DFT results

In1 Rh6 Sc5 (Cmmm, No. 65) / r2SCAN meta-GGA / interband imaginary permittivity ε″ at 3 eV 8.0 / interband imaginary permittivity ε″ at 5 eV 13
Ni4 Sc1 Ti1 (F-43m, No. 216) / r2SCAN meta-GGA / interband imaginary permittivity ε″ at 3 eV 13 / interband imaginary permittivity ε″ at 5 eV 7.1
Mg1 Ni4 Zn8 (I4/mmm, No. 139) / r2SCAN meta-GGA / interband imaginary permittivity ε″ at 0.5 eV 34 / interband imaginary permittivity ε″ at 0.75 eV 14 / interband imaginary permittivity ε″ at 1 eV 9.7 / interband imaginary permittivity ε″ at 1.25 eV 13 / interband imaginary permittivity ε″ at 1.5 eV 13 / interband imaginary permittivity ε″ at 2 eV 14
Ca2AgAu4Zn3 (P-4m2) / r2SCAN meta-GGA / interband imaginary permittivity ε″ at 0.5 eV 119 / interband imaginary permittivity ε″ at 0.75 eV 65 / interband imaginary permittivity ε″ at 1 eV 40 / interband imaginary permittivity ε″ at 1.25 eV 23 / interband imaginary permittivity ε″ at 1.5 eV 15 / interband imaginary permittivity ε″ at 2 eV 7.6
Al6 Mg1 Pd3 (P21/m, No. 11) / r2SCAN meta-GGA / interband imaginary permittivity ε″ at 0.5 eV 71 / interband imaginary permittivity ε″ at 0.75 eV 42 / interband imaginary permittivity ε″ at 1 eV 35 / interband imaginary permittivity ε″ at 1.25 eV 28 / interband imaginary permittivity ε″ at 1.5 eV 23 / interband imaginary permittivity ε″ at 2 eV 22
Al3 Ir2 Pt1 Zr3 (P-62m, No. 189) / r2SCAN meta-GGA / interband imaginary permittivity ε″ at 3 eV 16 / interband imaginary permittivity ε″ at 5 eV 10
BaNi4As2 (R-3m) / r2SCAN meta-GGA / interband imaginary permittivity ε″ at 3 eV 7.3 / interband imaginary permittivity ε″ at 5 eV 7.7
C2 Ga1 Si1 Ti4 (P-6m2, No. 187) / r2SCAN meta-GGA / interband imaginary permittivity ε″ at 0.5 eV 44 / interband imaginary permittivity ε″ at 0.75 eV 33 / interband imaginary permittivity ε″ at 1 eV 28 / interband imaginary permittivity ε″ at 1.25 eV 26 / interband imaginary permittivity ε″ at 1.5 eV 27 / interband imaginary permittivity ε″ at 2 eV 18
Nb1 Po2 (R3m, No. 160) / r²SCAN+rVV10 / interband imaginary permittivity ε″ at 3 eV 15 / interband imaginary permittivity ε″ at 5 eV 11
primitive tetragonal YRh4B4 / r2SCAN meta-GGA / interband imaginary permittivity ε″ at 3 eV 16 / interband imaginary permittivity ε″ at 5 eV 9.0
Sr2Rh4GaSn3 (P-4m2) / r2SCAN meta-GGA / interband imaginary permittivity ε″ at 0.5 eV 90 / interband imaginary permittivity ε″ at 0.75 eV 54 / interband imaginary permittivity ε″ at 1 eV 33 / interband imaginary permittivity ε″ at 1.25 eV 27 / interband imaginary permittivity ε″ at 1.5 eV 19 / interband imaginary permittivity ε″ at 2 eV 13
Al3 Co1 Sc1 (Pnma, No. 62) / r2SCAN meta-GGA / interband imaginary permittivity ε″ at 0.5 eV 65 / interband imaginary permittivity ε″ at 0.75 eV 57 / interband imaginary permittivity ε″ at 1 eV 37 / interband imaginary permittivity ε″ at 1.25 eV 26 / interband imaginary permittivity ε″ at 1.5 eV 15 / interband imaginary permittivity ε″ at 2 eV 15
Au1 La4 (I4/m, No. 87) / r2SCAN meta-GGA / interband imaginary permittivity ε″ at 3 eV 7.9 / interband imaginary permittivity ε″ at 5 eV 4.5
Ir1 Pt2 Zn5 (I4/mmm, No. 139) / r2SCAN meta-GGA / interband imaginary permittivity ε″ at 3 eV 9.7 / interband imaginary permittivity ε″ at 5 eV 8.1
Ni2 S1 Ta1 Te2 (P21/m, No. 11) / r²SCAN+rVV10 / interband imaginary permittivity ε″ at 3 eV 13 / interband imaginary permittivity ε″ at 5 eV 7.8
Al2 Ca1 Pt2 (I4/mmm, No. 139) / r2SCAN meta-GGA / interband imaginary permittivity ε″ at 0.5 eV 65 / interband imaginary permittivity ε″ at 0.75 eV 38 / interband imaginary permittivity ε″ at 1 eV 33 / interband imaginary permittivity ε″ at 1.25 eV 28 / interband imaginary permittivity ε″ at 1.5 eV 24 / interband imaginary permittivity ε″ at 2 eV 12
Ag4 Au5 Pt2 (C2/m, No. 12) / r2SCAN meta-GGA / interband imaginary permittivity ε″ at 0.5 eV 98 / interband imaginary permittivity ε″ at 0.75 eV 45 / interband imaginary permittivity ε″ at 1 eV 24 / interband imaginary permittivity ε″ at 1.25 eV 19 / interband imaginary permittivity ε″ at 1.5 eV 17 / interband imaginary permittivity ε″ at 2 eV 12
ordered CaIr2Sn0.5Ge1.5 (P-4m2, No. 115) / r2SCAN meta-GGA / interband imaginary permittivity ε″ at 3 eV 9.0 / interband imaginary permittivity ε″ at 5 eV 6.3
La3Pd7B2 (R-3m) / r2SCAN meta-GGA / interband imaginary permittivity ε″ at 3 eV 15 / interband imaginary permittivity ε″ at 5 eV 7.8
In7 La1 Mg5 (Imm2, No. 44) / r2SCAN meta-GGA / interband imaginary permittivity ε″ at 0.5 eV 141 / interband imaginary permittivity ε″ at 0.75 eV 85 / interband imaginary permittivity ε″ at 1 eV 60 / interband imaginary permittivity ε″ at 1.25 eV 48 / interband imaginary permittivity ε″ at 1.5 eV 38 / interband imaginary permittivity ε″ at 2 eV 28
Pd1 Ru2 Zn9 (P4/mmm, No. 123) / r2SCAN meta-GGA / interband imaginary permittivity ε″ at 0.5 eV 78 / interband imaginary permittivity ε″ at 0.75 eV 48 / interband imaginary permittivity ε″ at 1 eV 32 / interband imaginary permittivity ε″ at 1.25 eV 23 / interband imaginary permittivity ε″ at 1.5 eV 18 / interband imaginary permittivity ε″ at 2 eV 14
Bi1 Co1 Sc1 (F-43m, No. 216) / r2SCAN meta-GGA / interband imaginary permittivity ε″ at 0.5 eV 47 / interband imaginary permittivity ε″ at 0.75 eV 15 / interband imaginary permittivity ε″ at 1 eV 10 / interband imaginary permittivity ε″ at 1.25 eV 5.9 / interband imaginary permittivity ε″ at 1.5 eV 9.3 / interband imaginary permittivity ε″ at 2 eV 14
La3 Pt2 Rh7 (R-3m, No. 166) / r2SCAN meta-GGA / interband imaginary permittivity ε″ at 3 eV 18 / interband imaginary permittivity ε″ at 5 eV 8.7
As1 Ba2 Ge2 In2 (C2/m, No. 12) / r2SCAN meta-GGA / interband imaginary permittivity ε″ at 3 eV 13 / interband imaginary permittivity ε″ at 5 eV 6.5
In2 Pt1 Sr1 (Cmcm, No. 63) / r2SCAN meta-GGA / interband imaginary permittivity ε″ at 3 eV 12 / interband imaginary permittivity ε″ at 5 eV 4.2
Cu1 Fe4 Mo1 (F-43m, No. 216) / r2SCAN meta-GGA / interband imaginary permittivity ε″ at 0.5 eV 87 / interband imaginary permittivity ε″ at 0.75 eV 80 / interband imaginary permittivity ε″ at 1 eV 56 / interband imaginary permittivity ε″ at 1.25 eV 40 / interband imaginary permittivity ε″ at 1.5 eV 34 / interband imaginary permittivity ε″ at 2 eV 27
Au4 Rh1 Zn5 (P4/mmm, No. 123) / r2SCAN meta-GGA / interband imaginary permittivity ε″ at 0.5 eV 122 / interband imaginary permittivity ε″ at 0.75 eV 56 / interband imaginary permittivity ε″ at 1 eV 38 / interband imaginary permittivity ε″ at 1.25 eV 23 / interband imaginary permittivity ε″ at 1.5 eV 17 / interband imaginary permittivity ε″ at 2 eV 9.8
Mn2 Pu1 (R-3m, No. 166) / r2SCAN meta-GGA / interband imaginary permittivity ε″ at 3 eV 14 / interband imaginary permittivity ε″ at 5 eV 8.1
Ca2 Ir1 N1 Pt1 (P4/mmm, No. 123) / r2SCAN meta-GGA / interband imaginary permittivity ε″ at 0.5 eV 54 / interband imaginary permittivity ε″ at 0.75 eV 45 / interband imaginary permittivity ε″ at 1 eV 38 / interband imaginary permittivity ε″ at 1.25 eV 31 / interband imaginary permittivity ε″ at 1.5 eV 20 / interband imaginary permittivity ε″ at 2 eV 12
Ag2 Mg1 Pd2 (C2/m, No. 12) / r2SCAN meta-GGA / interband imaginary permittivity ε″ at 3 eV 8.6 / interband imaginary permittivity ε″ at 5 eV 4.0
Ir4 Sc4 Y3 (Immm, No. 71) / r2SCAN meta-GGA / interband imaginary permittivity ε″ at 0.5 eV 58 / interband imaginary permittivity ε″ at 0.75 eV 41 / interband imaginary permittivity ε″ at 1 eV 31 / interband imaginary permittivity ε″ at 1.25 eV 28 / interband imaginary permittivity ε″ at 1.5 eV 25 / interband imaginary permittivity ε″ at 2 eV 15
Er1 Ga4 V2 (I4/mmm, No. 139) / r2SCAN meta-GGA / interband imaginary permittivity ε″ at 3 eV 15 / interband imaginary permittivity ε″ at 5 eV 13